Computed values

rhombohedral Al<sub>2</sub>ScCNO (R-3m), +1.5% uniaxial strain parallel to [11-20]
functional: PBEsol
E<sub>strained</sub> − E<sub>unstrained</sub>: 2.441 meV per atom
σ (uniaxial, tension positive): 4.677 GPa

rhombohedral Zn<sub>2</sub>Mg<sub>3</sub>O<sub>5</sub> (R-3m), (0001) in-plane biaxial strain of -1.6%
functional: PET-OMAD-S (machine-learned potential)
E<sub>strained</sub> − E<sub>unstrained</sub>: 6.061 meV per atom
half-trace of the in-plane stress tensor (compression negative): -6.483 GPa

monoclinic NbCuO<sub>3</sub> (C2/m), (001) in-plane biaxial strain of +1.6%
functional: r²SCAN
E<sub>strained</sub> − E<sub>unstrained</sub>: 2.214 meV per atom
half-trace of the in-plane stress tensor (compression negative): 1.593 GPa

K2HfH6 (P-62m), +1.5% biaxial strain in the (0001) plane, other dimensions held
functional: rSCAN
E<sub>strained</sub> − E<sub>unstrained</sub>: 0.729 meV per atom
half-trace of the in-plane stress tensor (compression negative): 1.396 GPa

tetragonal AlGa<sub>2</sub>In<sub>2</sub>As<sub>5</sub> (I-4m2), (001) in-plane biaxial strain of -0.8%
functional: PET-OMat-S (machine-learned potential)
E<sub>strained</sub> − E<sub>unstrained</sub>: 0.895 meV per atom
half-trace of the in-plane stress tensor (compression negative): -0.697 GPa

tetragonal ZnCdTl<sub>2</sub>F<sub>6</sub> (P4/mmm), (001) in-plane biaxial strain of -1.2%
functional: r²SCAN
E<sub>strained</sub> − E<sub>unstrained</sub>: 2.015 meV per atom
half-trace of the in-plane stress tensor (compression negative): -1.762 GPa

orthorhombic CdMg<sub>2</sub>CaO<sub>4</sub> (Cmmm), (001) in-plane biaxial strain of +3%, no out-of-plane cell relaxation
functional: r2SCAN+D3(BJ)-ATM
E<sub>strained</sub> − E<sub>unstrained</sub>: 21.20 meV per atom
half-trace of the in-plane stress tensor (compression negative): 9.167 GPa

cinnabar-type HgSe, (11-20) in-plane biaxial strain of +3%
functional: PBEsol+D3(BJ)
E<sub>strained</sub> − E<sub>unstrained</sub>: 9.408 meV per atom
half-trace of the in-plane stress tensor (compression negative): 2.167 GPa

Cu2InGaS4 (I-4), -1.5% uniaxial strain along [110]
functional: r²SCAN
E<sub>strained</sub> − E<sub>unstrained</sub>: 1.237 meV per atom
σ (uniaxial, tension positive): -1.339 GPa

MnAu2Ga (Fm-3m), +2.4% uniaxial strain along [110]
functional: HSE06
remark: doubtful: the k-mesh, or the interpolation on it, may be too coarse
E<sub>strained</sub> − E<sub>unstrained</sub>: -0.666 meV per atom
σ (uniaxial, tension positive): 0.676 GPa

monoclinic GaAl<sub>3</sub>Fe<sub>2</sub> (C2), (001) in-plane biaxial strain of -1%
functional: CHGNet 0.3.0 (machine-learned potential)
E<sub>strained</sub> − E<sub>unstrained</sub>: 1.815 meV per atom
half-trace of the in-plane stress tensor (compression negative): -2.170 GPa

monoclinic CaSr<sub>2</sub>BaSe<sub>4</sub> (P2/m), -2% uniaxial strain parallel to [100]
functional: PBEsol
E<sub>strained</sub> − E<sub>unstrained</sub>: 2.228 meV per atom
σ (uniaxial, tension positive): -1.174 GPa